Simulation summary

At the DFT-PBEsol level, Cs2Pd2PtSe4 [Fmmm] (+0.75% biaxial strain in the (010) plane) (remark: without LO-TO splitting) shows a highest zone-center phonon of 248 cm⁻¹.
At the DFT-PBEsol level, Mn5SSe3Te [R3m] (lattice parameters set to Zn5SSe3Te values) shows a lowest optical phonon at the zone centre (negative if imaginary) of 21.32 cm⁻¹.
At the hybrid DFT (HSE06) level, LiZrCu4 [F-43m] shows a density of states within about 0.2 eV of the Fermi level of 0.441 states/eV per atom, a shear modulus (Hill average) of 51.05 GPa, a Young's modulus (Hill average) of 131.8 GPa, an elastic constant C11 of 154.4 GPa, an elastic constant C12 of 80.67 GPa and an elastic constant C44 of 63.51 GPa.
At the hybrid DFT (HSE06) level, B3N2As [I-4m2] (-3.6% [001] uniaxial strain) shows a calculated smallest direct gap of 2.056 eV.
At the DFT-PBEsol level, SrThBr6 [R-3] (remark: without LO-TO splitting) shows a highest zone-center phonon of 186 cm⁻¹.
At the DFT-PBEsol level, Mg2AsN3 [Cmc2_1] shows a transverse speed of sound in a polycrystal of 4.300 km/s and an elastic Debye temperature of 621.9 K.
According to MACE-MPA-0 (machine-learned potential), SrAl2O4 (strontium monoaluminate) [Pnma] has a formation energy of -3.02 eV per atom. As measured, SrAl2O4 (P21) has a formation enthalpy of -2340.5 kJ/mol (298 K).
At the DFT (LDA) level, ordered ZnSe0.5Te0.5 [P4/mmm] shows a formation energy of -0.24 eV per atom.
According to PET-OMat-S (machine-learned potential), Ir7Ga [Fm-3m] has a lowest optical phonon at the zone centre (negative if imaginary) of 69.43 cm⁻¹.
According to DFT (LDA), BaMn2Sb2 [Fmmm] has a magnetic moment of 1.34 μB per atom.
According to DFT (r2SCAN), In4Al2P3As3 [P3m1] (at 4 GPa) has a volume of 23.9 Å³ per atom.
According to hybrid DFT (HSE06), Zr2C (dizirconium carbide) [P-3m1] (remark: without LO-TO splitting) has a highest zone-center phonon of 567 cm⁻¹.
According to WC, RbSrAs [P4/nmm] (remark: without LO-TO splitting) has a highest zone-center phonon of 156 cm⁻¹.
According to hybrid DFT (HSE06), Fe8Co2InSn [I4/mmm] (remark: doubtful: it relaxed to a cell whose proportions differ from the given one's by over 8%) has a calculated band gap of 0.00 eV.
At the HISS+SOC level, Sr2CuAl [R3m] (on the lattice of Sr2PtAl) shows a density of states within about 0.2 eV of the Fermi level of 0.760 states/eV per atom and a mean Fermi velocity of 4.029 10⁵ m/s.
At the PET-MAD-S 1.6 (machine-learned potential) level, Ga2PSb [R3m] (-1.2% uniaxial strain along [0001]) shows an energy relative to the unstrained cell of 1.310 meV/atom and a uniaxial stress, positive in tension of -1.429 GPa.